DFT results

We ran r2SCAN+rVV10 on C₁₂H₇CeN₂O₇ (Cc, no. 9) and found that its net magnetic moment μ is 0.0 μB per atom. We ran DFT (r2SCAN) on YFe₆Si₆ (P6/mmm, no. 191) and found that its σ_abs/V for a small spherical nanoparticle in water at λ = 400–700 nm is 13 μm²/μm³ and its σ_abs/V for a small spherical nanoparticle in water at λ = 700–1350 nm is 5.1 μm²/μm³. We ran DFT (r2SCAN) on InNb₃O₉ (P2₁, no. 4) and found that its average In Bader charge is 2.04 e, its average Nb Bader charge is 2.88 e and its average O Bader charge is -1.19 e. We ran DFT (r2SCAN) on LaPdScSe₃ (P2₁/m, no. 11) and found that its lightness in the CIE L*a*b* color space is 68, its CIELAB red-green coordinate a* is -1, its b* coordinate in CIELAB colour space is 1 and its CIELAB chroma C* is 2. We ran r2SCAN+rVV10 on KYSe₂ (R3̄m, no. 166) and found that its mh (∥ ab) is 0.52 m₀ and its hole effective mass along [001] is 3.0 m₀. We ran DFT (r2SCAN) on CuNi₂Te₄ (Fd3̄m, no. 227) and found that its ΔHf is -0.2 eV atom⁻¹. We ran DFT (r2SCAN) on CoNi9Pt2 (P4/mmm) and found that its bulk modulus K is 219 GPa. We ran DFT (r2SCAN) on MnCo3 (Fm-3m) and found that its real part ε1 of the complex permittivity for 633 nm light is -13 and its imaginary part of the dielectric function at 633 nm is 22. We ran DFT (r2SCAN) on CsYSe3O8 (P-1) and found that its me* is 2.00 m₀. We ran r2SCAN+U on AgNiScF₆ (P3̄1c, no. 163) and found that its saturation magnetisation μ_0M_s is 0.18 T. We ran r2SCAN+rVV10 on Ba₄As₂Se (Fd3̄m, no. 227) and found that its bulk/shear modulus ratio is 6.39, its longitudinal acoustic velocity is 2.86 km s⁻¹, its sound velocity vT (shear mode) is 1.03 km s⁻¹, its Debye sound velocity vD is 1.17 km s⁻¹, its TD is 98 K and its minimum lattice thermal conductivity is 0.22 W/m·K. When Cu₂CdGeTe₂S₂ (C2, no. 5) is calculated with DFT (r2SCAN), the hole effective mass at 21° from the normal to the ab plane is 0.30 m₀, the b-axis hole effective mass is 0.58 m₀ and the mh* (21° from a) is 1.9 m₀.